When thortveitite-type In2Si2O7 (+1.6% strain along [001], no Poisson relaxation) is calculated with PET-OMAD-S (machine-learned potential), the E_strained − E_unstrained is 2.120 meV atom⁻¹ and the longitudinal stress in uniaxial tension (+) or compression (−) is 3.484 GPa.

We ran r²SCAN on BaSrNb4O12 in P2/m (-2.4% biaxial strain in the (100) plane) and found that its E_strained − E_unstrained is 9.192 meV atom⁻¹ and its mean in-plane stress (negative in compression) is -4.306 GPa.

When Xe in P63/mmc ((0001) biaxial strain, ε∥ = -3.6%, ε⊥ = 0) is calculated with LDA, the E_strained − E_unstrained is 10.03 meV atom⁻¹ and the mean in-plane stress (negative in compression) is -0.852 GPa.

We ran SevenNet-0 (machine-learned potential) on Ta2PbKO6 in Fm-3m (uniaxially strained by +1% along [110]) and found that its E_strained − E_unstrained is 0.806 meV atom⁻¹ and its longitudinal stress in uniaxial tension (+) or compression (−) is 1.946 GPa.

We ran PET-OMAD-S (machine-learned potential) on CdAlAg10 in C2/m ((010) biaxial strain, ε∥ = -2.25%, ε⊥ = 0) and found that its E_strained − E_unstrained is 14.02 meV atom⁻¹ and its mean in-plane stress (negative in compression) is -6.395 GPa.

When Ti3Ga4 in Immm (+1% uniaxial strain along [100]) is calculated with PET-OMAD-S (machine-learned potential), the E_strained − E_unstrained is 0.492 meV atom⁻¹ and the longitudinal stress in uniaxial tension (+) or compression (−) is 1.038 GPa.

We ran LDA on U2Cs2O7 in C2/m ((001) biaxial strain, ε∥ = +2.25%, ε⊥ = 0) and found that its E_strained − E_unstrained is 13.50 meV atom⁻¹ and its mean in-plane stress (negative in compression) is 4.854 GPa.

When TaCd2N3 in C2/m (uniaxially strained by +1.6% along [100]) is calculated with r²SCAN, the E_strained − E_unstrained is 2.096 meV atom⁻¹ and the longitudinal stress in uniaxial tension (+) or compression (−) is 3.297 GPa.

When CaRbH3 in Pm-3m (+0.8% isotropic strain within the (001) plane) is calculated with GGA-PBEsol, the E_strained − E_unstrained is 0.327 meV atom⁻¹ and the mean in-plane stress (negative in compression) is 0.488 GPa.

When NiIrFeV in Pmmm (-1% isotropic strain within the (001) plane) is calculated with MACE-MPA-0 (machine-learned potential), the E_strained − E_unstrained is 2.799 meV atom⁻¹ and the mean in-plane stress (negative in compression) is -3.663 GPa.

We ran PET-MAD-S 1.6+D3(BJ) (machine-learned potential) on BAl6P2As5 in Imm2 (-0.5% isotropic strain within the (001) plane) and found that its E_strained − E_unstrained is 0.423 meV atom⁻¹ and its mean in-plane stress (negative in compression) is -0.668 GPa.

When VCuO3 in Im-3 ((001) biaxial strain, ε∥ = -3%, ε⊥ = 0) is calculated with r²SCAN (remark: doubtful), the E_strained − E_unstrained is 35.17 meV atom⁻¹.

We ran MACE-MPA-0 (machine-learned potential) on NpOSe in P4/nmm (+2.4% uniaxial strain along [100]) and found that its E_strained − E_unstrained is 3.738 meV atom⁻¹ and its longitudinal stress in uniaxial tension (+) or compression (−) is 2.811 GPa.

When Ga4Se3S in P63mc (uniaxially strained by +1.2% along [1-100]) is calculated with MACE-MPA-0+D3(BJ) (machine-learned potential), the E_strained − E_unstrained is 0.900 meV atom⁻¹ and the longitudinal stress in uniaxial tension (+) or compression (−) is 0.985 GPa.

When Ag7PrO12 in Im-3 (uniaxially strained by +1.5% along [110]) is calculated with SevenNet-l3i5 (machine-learned potential), the E_strained − E_unstrained is -2.677 meV atom⁻¹ and the longitudinal stress in uniaxial tension (+) or compression (−) is -1.305 GPa.

We ran PET-OMat-S (machine-learned potential) on Hg6S4SeTe in P3m1 (-3% strain along [11-20], no Poisson relaxation) and found that its E_strained − E_unstrained is 5.148 meV atom⁻¹ and its longitudinal stress in uniaxial tension (+) or compression (−) is -1.903 GPa.

When SnTl2Cl6 in Fm-3m (+1.5% isotropic strain within the (001) plane) is calculated with PET-OMat-S (machine-learned potential), the E_strained − E_unstrained is 0.597 meV atom⁻¹ and the mean in-plane stress (negative in compression) is 0.210 GPa.

We ran PET-OMat-S (machine-learned potential) on ScAgV2O7 in C2 (-2.4% uniaxial strain along [100], other dimensions held) and found that its E_strained − E_unstrained is 3.598 meV atom⁻¹ and its longitudinal stress in uniaxial tension (+) or compression (−) is -3.375 GPa.

When HgLi2GeS2Se2 in Fmm2 (-2% isotropic strain within the (001) plane) is calculated with r²SCAN, the E_strained − E_unstrained is 3.612 meV atom⁻¹ and the mean in-plane stress (negative in compression) is -1.295 GPa.

We ran GGA-PBEsol on Cu4CoNb in F-43m (-3% isotropic strain within the (001) plane) and found that its E_strained − E_unstrained is 25.55 meV atom⁻¹ and its mean in-plane stress (negative in compression) is -11.84 GPa.

We ran MEAM (force field) on Ni2Co2Fe in R3m (-0.75% isotropic strain within the (0001) plane) and found that its E_strained − E_unstrained is 1.448 meV atom⁻¹ and its mean in-plane stress (negative in compression) is -2.821 GPa.

We ran MEAM (force field) on MnCr2 in C2/m (+3% isotropic strain within the (010) plane) and found that its E_strained − E_unstrained is 14.66 meV atom⁻¹ and its mean in-plane stress (negative in compression) is 5.283 GPa.

We ran PET-OMat-S (machine-learned potential) on Mo2W2PdPt7 in Pmm2 (+1.5% biaxial strain in the (001) plane) and found that its E_strained − E_unstrained is 10.74 meV atom⁻¹ and its mean in-plane stress (negative in compression) is 7.275 GPa.

We ran r²SCAN on Ti2LaNaO6 in P4/mmm (uniaxially strained by +1.6% along [110]) and found that its E_strained − E_unstrained is 2.282 meV atom⁻¹ and its longitudinal stress in uniaxial tension (+) or compression (−) is 4.224 GPa.

We ran r2SCAN+D3(BJ) on TiSe3 in Cmcm (+1.2% isotropic strain within the (010) plane) and found that its E_strained − E_unstrained is 2.323 meV atom⁻¹ and its mean in-plane stress (negative in compression) is 1.519 GPa.

We ran GGA-PBEsol on NiGe2 in Cmce (-1% isotropic strain within the (010) plane) (remark: doubtful) and found that its E_strained − E_unstrained is 2.318 meV atom⁻¹.

When Pd2TeSeS2 in P1 (+1% isotropic strain within the (001) plane) is calculated with r²SCAN, the E_strained − E_unstrained is 2.112 meV atom⁻¹ and the mean in-plane stress (negative in compression) is 1.466 GPa.

When TaYO4 in Cmc21 (uniaxially strained by +3% along [001]) is calculated with GGA-PBEsol, the E_strained − E_unstrained is 6.947 meV atom⁻¹ and the longitudinal stress in uniaxial tension (+) or compression (−) is 5.852 GPa.

When NiAgI4 in C2 (+3% [010]/[100] shear strain) is calculated with PET-OMat-S+D3(BJ) (machine-learned potential) (remark: doubtful), the E_strained − E_unstrained is 0.753 meV atom⁻¹ and the shearing stress is 0.247 GPa.

We ran GGA-PBEsol on Ta4Pt5Pd in P4/mmm (+4.5% uniaxial strain along [100]) (remark: doubtful) and found that its E_strained − E_unstrained is 25.59 meV atom⁻¹.

We ran MACE-MPA-0 (machine-learned potential) on Cu2Ni5Ti in I4/mmm (-1.6% isotropic strain within the (001) plane) and found that its E_strained − E_unstrained is 3.680 meV atom⁻¹ and its mean in-plane stress (negative in compression) is -3.337 GPa.

When VTiO4 in I-4m2 (-0.75% isotropic strain within the (001) plane) is calculated with PET-OMat-S (machine-learned potential), the E_strained − E_unstrained is 1.076 meV atom⁻¹ and the mean in-plane stress (negative in compression) is -1.982 GPa.